formula; symmetry; theory; static dielectric constant κ
trigonal Na₃HCl₂; P-3m1, no. 164; r²SCAN; 7.7